OsPdSb6 (space group C2/m) by r2SCAN+rVV10 → ρ<sub>calc</sub> 8.36 g/cm³, ΔE vs. competing phases -39 meV per atom, E<sub>coh</sub> 3.92 eV per atom, total DOS at the Fermi energy 0.01 per eV per atom
CdNi8Co3(PO4)8 (space group P1) by r2SCAN+U → ρ<sub>calc</sub> 4.38 g/cm³, ΔE vs. competing phases 7 meV per atom
Cu2GaAlSe4 (space group I-4) by r2SCAN meta-GGA → ρ<sub>calc</sub> 5.17 g/cm³, ΔE vs. competing phases 1 meV per atom, E<sub>coh</sub> 3.71 eV per atom
Ba2WO5 (space group Pnma) by r2SCAN+rVV10 → ρ<sub>calc</sub> 7.41 g/cm³, ΔE vs. competing phases -23 meV per atom, E<sub>coh</sub> 6.40 eV per atom
Y<sub>2</sub>SrSe<sub>4</sub> (space group Pnma) by r2SCAN+rVV10 → ρ<sub>calc</sub> 5.01 g/cm³, ΔE vs. competing phases -34 meV per atom, E<sub>coh</sub> 5.34 eV per atom [measured: density 5 g/cm³ (CaFe2O4 type, X-ray density)]
CoHg<sub>7</sub>Cu<sub>8</sub>Ag<sub>8</sub>Ge<sub>8</sub>S<sub>32</sub> (space group I-4) by r2SCAN meta-GGA → ρ<sub>calc</sub> 5.44 g/cm³, ΔE vs. competing phases 12 meV per atom, E<sub>coh</sub> 3.27 eV per atom, total DOS at the Fermi energy 0.00 per eV per atom
SrCo<sub>2</sub>V<sub>2</sub>O<sub>8</sub> (strontium cobalt vanadate) (space group I4<sub>1</sub>/acd) by r2SCAN+U → ρ<sub>calc</sub> 4.56 g/cm³, ΔE vs. competing phases -9 meV per atom
Ba2ThS4 (space group Cc), no spin by r2SCAN meta-GGA → ρ<sub>calc</sub> 5.50 g/cm³, E<sub>coh</sub> 5.48 eV per atom
GaSbO<sub>4</sub> (gallium antimonate) (space group Cmmm) by DFT (PBEsol) → ρ<sub>calc</sub> 6.50 g/cm³ [measured: GaSbO4 (rutile, P42/mnm): density 6.54 g/cm³]
TaRuO<sub>4</sub> (space group I4<sub>1</sub>md) by r2SCAN meta-GGA → ρ<sub>calc</sub> 8.54 g/cm³, ΔE vs. competing phases 33 meV per atom, E<sub>coh</sub> 6.49 eV per atom, total DOS at the Fermi energy 0.08 per eV per atom
Ir<sub>2</sub>Ge<sub>3</sub> (space group P6<sub>3</sub>/mmc) by r2SCAN meta-GGA → ρ<sub>calc</sub> 11.93 g/cm³, ΔE vs. competing phases 78 meV per atom, E<sub>coh</sub> 5.42 eV per atom, total DOS at the Fermi energy 0.29 per eV per atom
ullmannite-type IrSbSe by r2SCAN meta-GGA → ρ<sub>calc</sub> 10.80 g/cm³, ΔE vs. competing phases -118 meV per atom, E<sub>coh</sub> 4.60 eV per atom [measured: density 11.04 g/cm³ (pyrite type, 298 K, ordered, X-ray density)]
ScSr<sub>26</sub>O<sub>27</sub> (space group Fm-3m) by r2SCAN0 → ρ<sub>calc</sub> 5.09 g/cm³, ΔE vs. competing phases 36 meV per atom
Zn<sub>2</sub>Ti<sub>3</sub>N (space group P4<sub>1</sub>32) by r2SCAN meta-GGA → ρ<sub>calc</sub> 6.02 g/cm³, ΔE vs. competing phases 47 meV per atom, E<sub>coh</sub> 4.46 eV per atom, total DOS at the Fermi energy 0.74 per eV per atom
LaPSe4 (space group P21/m) by rev-vdW-DF2 → ρ<sub>calc</sub> 4.74 g/cm³, ΔE vs. competing phases 39 meV per atom
Li24CrNb7O28 (space group P1) by r2SCAN meta-GGA → ρ<sub>calc</sub> 3.75 g/cm³, ΔE vs. competing phases 67 meV per atom, E<sub>coh</sub> 5.19 eV per atom
Ga<sub>3</sub>CuSc<sub>4</sub> (space group Amm2) by r2SCAN meta-GGA → ρ<sub>calc</sub> 4.95 g/cm³, ΔE vs. competing phases 46 meV per atom, E<sub>coh</sub> 4.13 eV per atom, total DOS at the Fermi energy 0.62 per eV per atom
Al<sub>3</sub>V<sub>12</sub>C<sub>8</sub> (space group P6<sub>3</sub>/mcm) by DFT (PBEsol) → ρ<sub>calc</sub> 5.37 g/cm³, ΔE vs. competing phases -12 meV per atom, total DOS at the Fermi energy 0.46 per eV per atom
LiAg3Mn2O6 (space group C2/m) by r2SCAN+U → ρ<sub>calc</sub> 6.53 g/cm³, ΔE vs. competing phases -68 meV per atom
BaCoN (space group Pnma) by r2SCAN meta-GGA → ρ<sub>calc</sub> 5.62 g/cm³, ΔE vs. competing phases -71 meV per atom, E<sub>coh</sub> 4.40 eV per atom
Ta6Nb3Ru (space group P21/m) by r2SCAN meta-GGA → ρ<sub>calc</sub> 13.91 g/cm³, ΔE vs. competing phases 27 meV per atom, E<sub>coh</sub> 7.45 eV per atom, total DOS at the Fermi energy 1.08 per eV per atom
Pt<sub>4</sub>Rh (space group I4/m) by r2SCAN meta-GGA → ρ<sub>calc</sub> 19.48 g/cm³, ΔE vs. competing phases 0 meV per atom, E<sub>coh</sub> 5.65 eV per atom, total DOS at the Fermi energy 1.26 per eV per atom
Ba9Ca17MnO27 (space group P3m1) by r2SCAN0 → ρ<sub>calc</sub> 4.70 g/cm³, ΔE vs. competing phases 104 meV per atom
Mo<sub>32</sub>OS<sub>63</sub> (space group P3m1) by r2SCAN+rVV10 → ρ<sub>calc</sub> 4.91 g/cm³, ΔE vs. competing phases 5 meV per atom, E<sub>coh</sub> 5.05 eV per atom